1. iron aluminum silicide Fe3Al2Si4 (Cmcm), (112) facet, nonmagnetic calculation: DFT-r2SCAN work function 4.53 eV
2. titanium vanadium nitride TiV3N4 (Pm-3m): DFT-r2SCAN net magnetic moment 0.00 μB per atom
3. Mg3NiO4 (Pm-3m): r²SCAN+U bulk modulus 175 GPa
4. potassium zinc telluride K2ZnTe2 (Ibam): r²SCAN+rVV10 static dielectric constant 7.9
5. indium hafnium sulfide In2HfS3 (P2_1/m), (10-1) facet: DFT-r2SCAN surface energy 0.09 J/m²
6. thallium scandium molybdenum oxide TlScMo2O8 (P-3m1): r²SCAN+rVV10 net magnetic moment 0.00 μB per atom
7. Cu5 Ge4 Na2 O14 (P-1): r²SCAN+U largest atomic moment 0.70 μB, magnetisation 0.00 T, lead of parallel spins over the best other order -19 meV per magnetic atom
8. Ge1 Te3 Y1 (R-3): r²SCAN+rVV10 formation energy -0.88 eV per atom
9. O6 Rb2 Te1 Ti1 (R3), temperature: 300, carriers: holes, doping: 19: DFT-r2SCAN longitudinal modulus, as AMSET was given it 116 GPa
10. lanthanum molybdenum oxide LaMoO3 (Pnma), temperature: 300: r²SCAN+U share of the heat-carrying phonons' scattering that is by four-phonon collisions at 300 K by the Boltzmann equation in r2SCAN+U 8.4 %, free path beyond which half of the heat is carried at 300 K by the Boltzmann equation in r2SCAN+U 45.0 nm, rise in the lattice thermal conductivity in r2SCAN+U at 300 K with one isotope of each element 0.99 %
11. chalcopyrite CdSnP2 (I-42d): DFT-r2SCAN electronic permittivity by r2SCAN 10.70 [measured: electronic permittivity 10 (chalcopyrite)]
12. Mg3Ag3Ga8 intermetallic (Immm): linear response in r²SCAN electron-phonon coupling λ in r2SCAN 0.41
13. Sr2Cu6P5 (I4/mmm): linear response in r²SCAN electron-phonon coupling λ 0.39
14. lead zirconium oxide PbZrO4 (I4_1/a): r²SCANh calculated least direct gap 2.93 eV, calculated band gap with spin-orbit coupling 2.95 eV, density 8.33 g/cm³, energy above competing phases 47 meV/atom
15. InB3O6 (C2): r²SCANh (remark: without LO-TO splitting) highest zone-center phonon frequency 1545 cm⁻¹
16. B2 CaCd: DFT-r2SCAN bulk modulus 35 GPa
17. MnP-type CrP (Pnma): DFT-PBEsol shear modulus 150 GPa, Young's modulus 367 GPa
18. Mg5In2 (Ibam): DFT-r2SCAN density 3.64 g/cm³, energy above competing phases -1 meV/atom, cohesive energy 2.03 eV/atom, states at Fermi level 0.35 per eV per atom
19. lithium niobium boride LiNb2B6 (P6/mmm), (10-11) facet: r²SCAN+rVV10 work function 4.40 eV
20. cesium holmium zinc telluride CsHoZnTe3 (Cmcm): DFT-r2SCAN lattice thermal conductivity in its best direction at 300 K by the Boltzmann equation in r2SCAN 1.50 W/(m K)
21. Sr2Zr7O16 (R-3): DFT-r2SCAN electronic permittivity by r2SCAN 4.47
22. Cu5S4 (I-42m): DFT-r2SCAN volume 16.4 Å³ per atom
23. ordered Mg0.8Cd0.2Se (Cmc2_1): DFT-r2SCAN net magnetic moment 0.00 μB per atom
24. hafnium monoboride (HfB) (Cmcm): DFT-r2SCAN formation energy -0.78 eV per atom [measured: HfB (phase not stated): formation enthalpy -47 kcal/mol (298 K)]